We ran PET-OMat-S (machine-learned potential) on zirconium titanium platinum silicide (ZrTi2PtSi4) [Pm, monoclinic] and found that its Voigt–Reuss–Hill shear modulus is 52.28 GPa and its Young's modulus E in the Hill approximation is 136.9 GPa. When As1 In2 P1 [P-4m2, tetragonal] is calculated with PBE+D3(BJ), the bulk modulus B is 59 GPa. When indium gallium nitride (InGaN2) [R3m, rhombohedral] (uniaxial strain ∥ [0001]: +0.5%) is calculated with PET-OMat-S (machine-learned potential), the energy relative to the unstrained structure is 0.263 meV/atom and the stress along the uniaxial loading direction (positive for tension) is 1.264 GPa. When SnZn4SeTe4 [Cm] is calculated with DFT (PBEsol), the mass per unit volume is 6.182 g/cc, the mean nearest-neighbour distance is 2.617 angstrom, the unit-cell edge length a is 7.404 angstrom, the lattice constant b is 4.054 angstrom, the c-axis lattice parameter is 17.43 angstrom and the ∠(a, c) of the conventional cell is 95.44 °. When titanium niobium nitride (Ti4NbN5) [I4/m, tetragonal] (-1.5% (001) biaxial strain) is calculated with DFT (r2SCAN), the V/N is 9.6 Å^3/atom. We ran DFT (LDA) on tin silicide (SnSi5) [Cmc21, orthorhombic] (remark: doubtful: the gap is so narrow that the bands may be inverted) and found that its direction-averaged hole mass mh (harmonic mean) is 0.287 m₀. When indium gold antimonide (InAuSb2) [P3m1, trigonal] (in the InGaSb2 lattice) is calculated with PET-OMAD-S (machine-learned potential), the lowest zone-centre optic mode frequency (negative when imaginary) is 26.57 cm^-1. When gallium bismuth aluminum oxide (GaBi3Al4O12) [R3, rhombohedral] is calculated with SevenNet-l3i5 (machine-learned potential), the V/N is 10.9 Å^3/atom. We ran DFT (PBEsol) on GeSi9C4 [Cm] (+0.5% biaxial strain in the (100) plane) and found that its N(E) within ~0.4 eV of EF is 0.141 states/eV per atom, its energy relative to the unstrained structure is 0.607 meV/atom and its mean in-plane stress σ∥ (positive = tensile) is 1.396 GPa. We ran rigid-ion Morse (force field) on aluminum oxide (Al2O3) [R3m, rhombohedral] (uniaxial strain ∥ [11-20]: +0.75%) and found that its energy relative to the unstrained structure is 0.266 meV/atom and its stress along the uniaxial loading direction (positive for tension) is 1.300 GPa. When manganese sulfide (MnS) [P63/mmc, hexagonal] (under uniaxial strain of -2.4% in the [11-20] direction, other dimensions fixed) is calculated with SCAN, the calculated Eg is 0.52 eV. Experiment gives unstrained C1 Ca1 N2 (CsCl2I type, R-3m) a = 3.67, c = 14.85 Å. Experiment gives unstrained C1 Ca1 N2 (trigonal, R-3m) a density of 2.29 g/cm³ (293 K). When C1 Ca1 N2 [R-3m, rhombohedral] (uniaxial strain ∥ [11-20]: +1.2%) is calculated with DFT (PBE), the c-axis lattice parameter is 14.84 angstrom, the mass per unit volume is 2.223 g/cc, the mean nearest-neighbour distance is 1.547 angstrom, the shortest center-to-vertex distance in the C coordination polyhedron is 1.237 angstrom, the longest C bond length in the first coordination shell is 1.237 angstrom and the average lateral strain is -0.278 %. We ran LDA+U on O4 Si1 Ti1 [F-43m, cubic] (remark: doubtful) and found that its direction-averaged hole mass mh (harmonic mean) is 1.628 m₀. When a two-dimensional structure of molybdenum tantalum selenide (MoTaSe4) is calculated with rev-vdW-DF2, the N(E) within ~0.2 eV of EF is 0.579 states/eV per atom. We ran rigid-ion Morse (force field) on barium strontium tin oxide (Ba2SrSn3O9) [P-3m1, trigonal] (remark: without LO-TO splitting) and found that its highest Γ-point phonon frequency is 808 cm^-1. When Al1 As1 Se1 Sn1 [P4/mmm, tetragonal] is calculated with PET-OMat-S (machine-learned potential), the V/N is 22.9 Å^3/atom. We ran DFT (r2SCAN) on tantalum zirconium nitride (TaZr2N3) [I4/mmm, tetragonal] (uniaxial strain ∥ [100]: +3%) and found that its V/N is 11.7 Å^3/atom. When the Fe-Co-Pt compound FeCoPt2 [Fm-3m, cubic] is calculated with DFT (PBEsol) (remark: not the ground state), the V/N is 13.3 Å^3/atom. When As1 Ba4 Bi2 P1 Zn2 [Cm, monoclinic] (+3% (001) biaxial strain) is calculated with PET-OMat-S+D3(BJ) (machine-learned potential), the V/N is 34.4 Å^3/atom. We ran DFT (PBE) on CdZnO2 [P-4m2] (+1.5% uniaxial strain along [100]) and found that its energy relative to the unstrained structure is 0.692 meV/atom. When NbWS2Se2 [P-6m2] is calculated with PBE+D3(BJ), the V/N is 19.2 Å^3/atom. When NiCu2 [Fm-3m] is calculated with optB86b-vdW, the longitudinal wave velocity of the polycrystalline aggregate is 4.201 km s⁻¹, the polycrystalline shear wave velocity is 0.999 km s⁻¹ and the θD^el is 142.9 K. When AuAl (P21/m) is measured, the density is 11 g/cm³ (distorted MnP (B31) type, X-ray density, Guinier X-ray diffraction). We ran DFT (PBE) on the Au-Al compound AuAl [P21/m, monoclinic] and found that its unit-cell edge length a is 6.352 angstrom, its lattice constant b is 3.485 angstrom, its c-axis lattice parameter is 6.413 angstrom, its mass per unit volume is 10.48 g/cc, its mean nearest-neighbour distance is 2.625 angstrom and its ∠(a, c) of the conventional cell is 90.12 °. When strontium hafnium titanium oxide (Sr3HfTi2O9) [P4/mmm, tetragonal] is calculated with MACE-MPA-0+D3(BJ) (machine-learned potential), the lowest zone-centre optic mode frequency (negative when imaginary) is -167.7 cm^-1.